{"formula": "TaNb9", "sg": "P4/mmm", "xc": "DFT (r2SCAN)", "DOS near EF (about ±0.2 eV) [states/eV per atom]": 1.470}
{"formula": "Al2Ga2PAs2Sb", "sg": "P1, no. 1", "xc": "GFN1-xTB (tight binding)", "longitudinal sound speed in the polycrystalline material [km/s]": 4.823, "transverse sound velocity vt of the polycrystalline aggregate [km/s]": 2.546, "elastic Debye temperature θD [K]": 296.0}